Calculated properties

| crystal | symmetry | system | functional | remark | result |
|---|---|---|---|---|---|
| LaSi₂ | I4₁/amd | Si interstitial | DFT (PBEsol) | the same calculation in r2SCAN missed its lab check on diffusion in compounds; a lower path may exist | activation energy for migration within the ab plane 0.62 eV; Q⊥c (formation plus migration), stoichiometric crystal at 300 °C 2.91 eV; c-axis migration barrier 1.11 eV; activation energy for diffusion along c (formation + migration), stoichiometric crystal at 300 °C 3.40 eV |
| anation of aqueous [SnF₂(H₂O)₄]²⁺ by F⁻ yielding [SnF₃(H₂O)₃]⁺ + H₂O | - | - | ωB97M-V/SMD//B3LYP-D4 with 12 explicit outer waters | this method missed its lab check; the method's mean absolute error on like measurements is 1.8 log units | common logarithm of the equilibrium binding constant at 25 °C 4.6; standard Gibbs energy of reaction (Δ_rG°) at 25 °C -26.4 kJ mol⁻¹ |
| free-standing (100) film of 6 cation layers cut from body-centred tetragonal (P42/mnm) AlN | - | orientation given in the axes of a 5.3 × 5.3 × 3.1 Å cell, both faces clean | HSE06 on r²SCAN+rVV10 geometries | not checked against measurements; the k-mesh can miss a band edge | average bulk-based EA of the two surfaces 1.43 eV |
| amorphous Ga-Zn oxide (Ga:Zn = 2:1) | - | O atom (bonded to 2 Ga and 1 Zn; 2.75 Å from the defect) (the higher in coupling of 2 such) at interstitial H (charge -1; as H on metal; nearest metals Ga at 1.6 Å, Zn at 1.8 Å, Ga at 2.9 Å, Ga at 3.2 Å and Zn at 3.2 Å) | LAK on r²SCAN geometries | such values missed their lab check; a learned potential made the glass; usually not the lowest form at this charge; includes a lasting rearrangement of the glass | ¹⁷O quadrupolar coupling constant C_Q 5.21 MHz |
| polar orthorhombic (Pca21) HfO2 with Ti on 6.25% of the cation sites | - | (001) film at -1% biaxial strain, one quasi-random Hf30Ti2O64 cell, lowest unconstrained path found for polarization reversal in 32 formula units | HSE06 on r²SCAN+rVV10 geometries | - | theoretical E_gap (at the transition state) 4.7 eV |
| the Hf vacancy on Al-terminated D022 Al3Hf(112) | - | top atoms shifted to the lowest form found in the cut's own cell | r²SCAN + transition-state theory with r²SCAN vibrations | this method missed its lab check on pure metals' adatoms; may not be converged with the cell's size; an unusually large prefactor, for which the harmonic approximation is untested | base-10 logarithm of the defect diffusion coefficient (cm²/s) parallel to [11-1] at 300 °C -41.5; common logarithm of the surface mass-transport product δD (cm³/s) for diffusion along [11-1] in stoichiometric material at 100 °C -75.4; common logarithm of the surface mass-transport product δD (cm³/s) for diffusion along [11-1] in stoichiometric material at 300 °C -51.2; common logarithm of the surface mass-transport product δD (cm³/s) for diffusion along [11-1] in stoichiometric material at 400 °C -44.5 |
| amorphous indium gallium zinc oxide with an atomic ratio of In:Ga:Zn = 3:1:2 | - | Ga atom (bonded to 4 O at 1.83 to 1.91 Å), quenched sample no. 5, free of defects | HSE06 on r²SCAN geometries | such values missed their lab check; a learned potential made the glass | C_Q(⁷¹Ga) -14.0 MHz |
| TaSi2 | P6222 | Co on Ta's site, rich limits set by the pure elements or spontaneous vacancies, ignoring other compounds | r2SCAN meta-GGA | not checked against measurements | solution energy of Co under Ta-rich conditions, relative to bulk Co 2.34 eV; solution energy of Co under Si-rich conditions, relative to bulk Co 0.96 eV |
| MgO | Fm-3m | O PKA, single 35.7 eV recoil along [-0.38 0.53 1] in a 184-atom cell at 0 K, 6-fold Mg coordination, launched 33° from the vector to a bonded neighbour, initial line of flight passing 1.1 Å from the Mg atom 1.8 Å ahead | HSE06 on r²SCAN geometries | not checked against measurements | highest potential energy of any trajectory frame, referenced to the ideal crystal 26.84 eV |
| clean (001) surface of C54-type TiSi₂ | - | reaction Hf(NMe2)4 → Hf(NMe2)3* + NMe2* (Hf(NMe2)4 = tetrakis(dimethylamido)hafnium) at a full inhibitor layer of pyridine (bound by pyridine → C5H4N* + H*; 3.8 per nm²), less one molecule per cell,, surface cell area 1.57 nm², p = 10 Pa | transition-state theory on optB88-vdW//r²SCAN+rVV10 | not checked against measurements; an unconfirmed saddle; the inhibitors move aside, over an unknown barrier; the product can fall back, so it assumes a further step that takes 1 s; the slab has a lower form; with estimated vibrations | log10(r_net / s⁻¹) per site at 150 °C, competing reactions neglected -30.7; log10(r_net / s⁻¹) per site at 250 °C, competing reactions neglected -26.5; log10(r_net / s⁻¹) per site at 350 °C, competing reactions neglected -25.0 |
| bare ruthenium(0001) | - | HfI4 adsorbed on a full inhibitor layer of butanethiol (bound by BuSH → C4H9S* + ½ H2; 5.7 per nm²), less one molecule per cell,, surface cell area 1.57 nm² | transition-state theory on rev-vdW-DF2//r²SCAN+rVV10 | not checked against measurements; it binds more strongly between the inhibitors; rates may be too high at low temperature; with estimated vibrations | activation energy of non-dissociative desorption at 250 °C (Arrhenius) 0.53 eV; base-10 logarithm of the rate constant for desorption of the intact molecule in s⁻¹ at 150 °C 11.5; base-10 logarithm of the rate constant for desorption of the intact molecule in s⁻¹ at 250 °C 12.7 |
| bare TiN(100) | - | reaction Ru(dmbd)(CO)3 → Ru(dmbd)(CO)2* + CO* (Ru(dmbd)(CO)3 = tricarbonyl(2,3-dimethylbutadiene)ruthenium) at a full inhibitor layer of ethanol (bound by EtOH → C2H5O* + ½ H2; 6.7 per nm²), 1.78 nm² cell | r²SCAN+rVV10 | an unconfirmed saddle | q_B(reacting Ti, TS) from Bader charge analysis 1.89 e; q_B(reacting Ru, TS) from Bader charge analysis 0.79 e; q_B(reacting C, TS) from Bader charge analysis 1.18 e |
| ZrSiO₄ (amorphous) | - | one He atom, diffusion bottleneck of a single cell, in an Zr3Si2O5 ring, centered 1.99 Å from the closest atom of the guest-free glass, closest contact d(He–O) = 2.15 Å | PBE0-D3(BJ) on r²SCAN+rVV10 geometries | the same calculation in r2SCAN+rVV10 missed its lab check on average over such films; a learned potential made the glass | overall permeation barrier along the optimal minimum-energy path (MEP) through the glass, referenced to the isolated gas species 0.68 eV; activation energy for diffusion, from the most stable site to the top of the easiest path through the glass 0.72 eV |
| bare cobalt(0001) | - | reaction Ru(tmm)(CO)3 → C7H5O3Ru* + H* (by C-H scission; Ru(tmm)(CO)3 = tricarbonyl(trimethylenemethane)ruthenium) at a full inhibitor layer of acetylacetone (enol) (bound by Hacac → C5H7O2* + ½ H2; 2.7 per nm²), less one molecule per cell,, surface cell area 1.47 nm², p = 10 Pa | transition-state theory on r²SCAN+rVV10 | not checked against measurements; an unconfirmed saddle; the inhibitors move aside, over an unknown barrier; with estimated vibrations | Arrhenius activation energy E_a with the adsorbed state as initial state, T = 250 °C 0.64 eV; log10(A / s⁻¹) for the reaction from the adsorbed state at 250 °C 12.8; log10 k_fwd (k_fwd in s⁻¹, adsorbed reactant) at 250 °C 6.7; log10 γ (γ = reaction probability per collision) at 250 °C 0.0 |
| interstitial O in amorphous In-Ga-Zn oxide (In:Ga:Zn = 10:1:1) | - | at a site where it rests at charge 0 as a peroxide ion, with O bonded to Ga at 1.87 Å, In at 2.24 Å, and O bonded to In at 2.21 Å, In at 2.30 Å, Fermi level at the conduction band minimum, against ½O2 | HISS | a learned potential made the glass; not checked against measurements, and a related check on crystals missed; a single hole may be bound too weakly; one site in one model | formation energy in charge state -1 0.78 eV |
| gas-phase DI channel e⁻ + GeH(OH) → 2e⁻ + Ge(OH)⁺ + H | - | - | ωB97M-V//ωB97X-D3(BJ) | not checked against measurements | thermodynamic threshold (T = 0 K) 9.62 eV |
| anion fragmentation (Si(SiH₃)₃⁻ → Si(SiH₃)₂ + SiH₃⁻, gas phase) | - | - | ωB97M-V//ωB97X-D3(BJ) | not checked against measurements | reaction energy for dissociation at 0 K 3.64 eV |
| Al₃Nb | I4/mmm | randomly distributed O interstitials, DO22 structure, 6.2 defects/100 lattice sites | DFT (PBEsol) | - | typical O–O nearest-neighbor distance 3.54 angstrom; typical d_NN(O→Nb) 2.18 angstrom; typical d_NN(O→Al) 1.90 angstrom; typical Nb–Nb nearest-neighbor distance 3.81 angstrom; typical d_NN(Nb→Al) 2.70 angstrom; typical Al–Al nearest-neighbor distance 2.69 angstrom |
| gaseous BiH2 | - | name: bismuth dihydride | ωB97X-D3(BJ) | - | distance from the bismuth centre to a ligand hydrogen atom 1.779 angstrom; H-Bi-H bond angle 90 deg |
| free-standing (100) slab of polar orthorhombic (Pca21) HfO₂ with 6 cation layers | - | polar axis c, 1×2 cell, bare, doped with 1 Si for Hf per 51 Å² cell, dopants in the middle layers | r²SCAN+rVV10 | not checked against measurements; includes the doped film's leaving its phase; the k-mesh can miss a band edge | surface ionization potential on the side where the vacuum level lies higher 7.65 eV; ionisation energy I measured to the lower of the slab's two vacuum levels 7.56 eV; χ (face with higher E_vac) 3.41 eV; EA (lower-vacuum-level face) 3.33 eV; theoretical E_gap (counting any surface states) 4.2 eV |
| Al/Rh-terminated RhAl(110) with H at the transition state for inward diffusion | - | between the most favorable site in the first 2.15 Å below the surface and the most favorable one 2.15–4.3 Å down, 1.3 H atoms/nm² | rev-vdW-DF2 | - | perpendicular height of hydrogen measured from the outermost atoms of the clean surface -2.30 angstrom; d_min(H–Rh) 1.66 angstrom; d_min(H–Al) 1.79 angstrom; Bader charge on H -0.45 e |
| rutile TiO₂ with 2 Ti replaced by V and 2 O by N in a supercell of 8 formula units | - | lowest-energy arrangement identified, unstressed, P1, a ≤ b in the ideal rutile setting, single-domain constant-strain response at 0 K | DFT-LDA | the same calculation in r2SCAN+rVV10 missed its lab check; the cell is polar, so this may be a frozen ferroelectric's response; undoped rutile TiO2 comes out much too soft | c-axis large-signal dielectric constant κ for a ±1 MV/cm field swing 97.5; change in c-axis polarization on applying 1 MV/cm along c with the stiffer polarity 7.10 μC/cm2; electrostatic energy density stored under a c-axis field of 1 MV/cm in the stiffer sense 3.39 J/cm³; P_ind (1 MV/cm, c axis, softer polarity) 9.98 μC/cm2; electrostatic energy density stored under a field of 1 MV/cm applied in the softer sense of the c axis 5.33 J/cm³ |
| HfO₂ (amorphous) | - | one N2 molecule | rev-vdW-DF2 on r²SCAN+rVV10 geometries | not checked against measurements; a learned potential made the glass; for the intact gas, which may also react with the glass | binding energy at the deepest site in the host (free gas as zero, negative if bound, median across 5 cells) 1.47 eV |
| amorphous SiO2 with 4.1 OH per nm² | - | etch step (*O)SiF3 + HF(g) → *OH + SiF4(g) (HF breaking the last Si-O back bond, with a neighbouring group of the surface as the proton's relay; once the site has reacted with 1 HF), at a site where one Si atom starts bonded to F at 1.56, F at 1.57, F at 1.57, O at 1.59 Å, 1.45 nm² cell | ωB97M-V//r²SCAN+rVV10 with a CCSD(T) cluster correction | not checked against measurements; a better way to the gas may need less; one patch of a glass that a learned potential made; one site of one small amorphous model; the surface is metastable, as it has a lower form | reaction energy of the product desorption step 0.32 eV |
| P21/c phase of Hf₀.₅Zr₀.₅O₂ | - | -2% biaxial strain relative to the polar phase's (011) plane, lowest-energy orientation for this phase, one Hf₁₆Zr₁₆O₆₄ SQS cell | HSE06 on r²SCAN+rVV10 geometries | not checked against measurements | theoretical E_gap 5.6 eV |
| gas-phase dissociation AlBr3(NCMe) → AlBr3 + MeCN | - | NCMe: acetonitrile | CCSD(T)//ωB97X-D3(BJ) | not checked against measurements | bond dissociation energy at 0 K 1.18 eV |
| diamond cubic Si | Fd-3m | monovacancy next to a Li interstitial defect, μ_tot(q = 0) = 3 μB, μ_tot(q = -1) = 2 μB | HISS + one-dimensional multiphonon theory with HSE06 coupling | the spin is unsure; from an extrapolated curve; other routes probably dominate; such values missed their lab check badly, and real capture can be far faster | hole capture cross-section σ_p at 300 K via direct multiphonon emission, defect charge q = -1 before capture 1.8e-23 cm² |
| Si-terminated fluorite CoSi2(111) under a thin melt-quenched Si3N4 layer | - | layer of 48 atoms per nm², mean of 2 samples, cut with its top layer 0.77 Å above the next (Co) layer, 147 Å² surface cell | r2SCAN meta-GGA | not checked against measurements; a learned potential made the layer | share of surface-reflected electrons that conserve k∥ 0.33; fraction of electrons reflected into a different band 0.52 |
| wurtzite GaN doped with 25% Sc on the cation sites | - | fully relaxed Ga₃₆Sc₁₂N₄₈ supercell, one special quasi-random structure | r²SCAN+rVV10 | not checked against measurements | thickness-extensional coupling factor squared, k_t² 7.2 % |
| oxygen vacancy near the a-SiO₂/a-InGaZnO₄ interface | - | 1.6 angstroms inside the SiO₂ (amorphous) from interface 1 | HISS | one site in one model; shallow levels aren't counted | stable charge state q for any E_F in the a-InGaZnO₄ gap 2 e |
| reaction IrF(CO)(g) + e⁻ → Ir(CO)⁻(g) + F(g) | - | - | B2GP-PLYP-D3(BJ)//ωB97X-D3(BJ) | not checked against measurements; includes a large, rough spin-orbit shift | thermodynamic threshold (T = 0 K) 2.54 eV |
| the gas-phase dissociative electron attachment e⁻ + SiCl(OEt) → Si(OEt)⁻ + Cl | - | - | PBE0-D3(BJ)//ωB97X-D3(BJ) | not checked against measurements | thermodynamic threshold (T = 0 K) 4.05 eV |